## yttrium rhodium zinc silicide (YRhZnSi) (space group I4/mmm, No. 139)
DFT (r2SCAN) results
magnetization M: 0.00 μB per atom

## terbium iron germanide (TbFe2Ge2) (space group I4/mmm, No. 139)
DFT (r2SCAN) results
density ρ: 8.26 g/cc
decomposition energy ΔEd (compound minus competing phases): -29 meV atom⁻¹
electronic density of states at the Fermi level N(EF): 0.32 per eV per atom

## lanthanum nickel manganese oxide (La4NiMn3O12) (space group P-1, No. 2)
r2SCAN+U results
formation energy: -2.92 eV per atom

## gold vanadium oxide (AuV3O6) (space group Pmn2_1, No. 31)
r2SCAN+U results
formation energy: -2.18 eV per atom

## MoO7Y2 (space group P2_1/c, No. 14), spin polarization neglected
r2SCAN+rVV10 results
density ρ: 5.28 g/cc
cohesive energy Ec: 6.24 eV per atom

## lanthanum molybdenum nitride (LaMoN3) (space group Pna2_1, No. 33)
a fit to the RPA's screening (on r2SCAN's bands) results
inverse range of the dielectric screening: 1.43 Å⁻¹

## Dy2MgS4 (space group Cmc21)
DFT (r2SCAN) results
density ρ: 5.25 g/cc
decomposition energy ΔEd (compound minus competing phases): 18 meV atom⁻¹
observed: density = 5.26 g/cm³ (MnY2S4 type, X-ray)

## vanadium manganese gallium nitride (V11MnGa6N6) (space group P31m, No. 157), (0001) slab
DFT (r2SCAN) results
surface energy σ: 2.24 J m-2

## strontium yttrium vanadium oxide (Sr8YV3O16) (space group I4/m, No. 87)
r2SCAN+U results
magnetization M: 0.00 μB per atom

## CdMnGeO4 (space group P4122)
r2SCAN+U+rVV10 results
average volume per atom: 11.8 Å³ per atom

## C2HfO5 (space group P-1, No. 2), spin polarization neglected
r2SCAN+rVV10 results
average volume per atom: 12.2 Å³ per atom

## intermetallic VMnIn2 (space group P4mm, No. 99)
DFT (r2SCAN) results
density ρ: 7.40 g/cc
decomposition energy ΔEd (compound minus competing phases): 137 meV atom⁻¹
cohesive energy Ec: 3.16 eV per atom
electronic density of states at the Fermi level N(EF): 0.47 per eV per atom

## Nd2AlMoO6 (space group P21/c)
DFT (r2SCAN) results
density ρ: 7.09 g/cc
decomposition energy ΔEd (compound minus competing phases): 80 meV atom⁻¹

## AuZn2Bi (space group P4/mmm)
r2SCAN+rVV10 results
average volume per atom: 19.8 Å³ per atom

## lithium calcium copper telluride (Li3CaCuTe3) (space group R3m, No. 160)
hybrid DFT (HSE06) results
theoretical smallest direct gap: 2.77 eV

## LuO3Ti perovskite
r2SCAN+U results
formation energy: -3.56 eV per atom

## wurtzite GeSi (space group P6_3mc, No. 186)
hybrid DFT (HSE06) results
theoretical smallest direct gap: 1.12 eV
theoretical band-gap energy (incl. SOC): 0.89 eV
observed: Si0.5Ge0.5 (alloy, amorphous): optical gap = 1.45 eV (film, hydrogenated a-Si,Ge:H, about 50 at.% Ge, glow discharge, Tauc plot)

## intermetallic Fe2Ru3Al (space group Cmmm, No. 65)
DFT (r2SCAN) results
formation energy: -0.24 eV per atom

## AsMn2O3ScSr (space group I4mm, No. 107)
hybrid DFT (HSE06) results
theoretical smallest direct gap: 3.20 eV

## calcium manganese oxide (CaMnO3) (space group Cmcm, No. 63)
a study of an altermagnet's splitting in HSE06 (with r2SCAN's k-mesh correction) results
remark: from a coarse k-mesh
mean AM spin splitting at the HSE06 level: 0.038 eV

## Ca2GaSnN3 (space group Cmc21)
DFT (r2SCAN) results
density ρ: 4.98 g/cc
decomposition energy ΔEd (compound minus competing phases): 82 meV atom⁻¹
cohesive energy Ec: 4.21 eV per atom

## gallium silicide (GaSi3) (space group P3, No. 143)
DFT (r2SCAN) results
average volume per atom: 20.4 Å³ per atom

## AlMgNO (space group P4/mmm, No. 123)
DFT (r2SCAN) results
bulk modulus: 215 GPa

## Br3Cl3Cs2MnTl (space group I4/mmm, No. 139)
r2SCAN+rVV10 results
shear modulus: 11 GPa
modulus of elasticity: 29 GPa

## intermetallic Zr2W2Mn3 (space group P6/mmm, No. 191)
DFT (r2SCAN) results
shear modulus: 89 GPa
modulus of elasticity: 220 GPa

## La10Co7Ga3 (space group Pmc21)
DFT (r2SCAN) results
average volume per atom: 24.6 Å³ per atom

## intermetallic LaBeGa (space group P-6m2, No. 187)
DFT (r2SCAN) results
magnetization M: 0.13 μB per atom

## intermetallic CaSn4 (space group P-3m1, No. 164)
DFT (r2SCAN) results
magnetization M: 0.00 μB per atom

## wurtzite MnO
r2SCAN+U results
bulk modulus: 117 GPa
observed: MnO (Fm-3m): bulk modulus = 144 GPa (298 K, isothermal)

## iron gallium chromium oxide (Fe2GaCrO6) (space group Cm, No. 8)
r2SCAN+U results
maximum local moment m_max: 3.96 Bohr magnetons
net magnetization: 0.32 T
energy by which FM order is favored over the best competing order: -144.9 meV per magnetic atom

## magnesium molybdenum oxide (MgMo2O4) (space group Fd-3m, No. 227)
DFT (r2SCAN) results
average volume per atom: 11.6 Å³ per atom

## bismuth gallium telluride (Bi3GaTe6) (space group P2_1/m, No. 11)
r2SCAN+rVV10 results
density ρ: 7.04 g/cc
decomposition energy ΔEd (compound minus competing phases): 17 meV atom⁻¹
cohesive energy Ec: 2.85 eV per atom
electronic density of states at the Fermi level N(EF): 0.01 per eV per atom